First-principles data

## copper germanate in P2_1/c, monoclinic, (010)-oriented surface, t_film = 13.5 Å
HISS results
magnetization M: 0.20 Bohr magnetons per atom